S adsorbed on clean Ni(100), coverage 4.2 nm⁻², 0.96 nm² cell / r2SCAN+rVV10 / mean Bader charge before the modification (surface Ni bonded to 1 S of the added atoms) -0.01 e / mean Bader charge after the modification (surface Ni bonded to 1 S of the added atoms) 0.13 e / mean length of the intact back bonds to Ni before the modification (surface Ni bonded to 1 S of the added atoms) 2.428 Å / mean length of the intact back bonds to Ni after the modification (surface Ni bonded to 1 S of the added atoms) 2.446 Å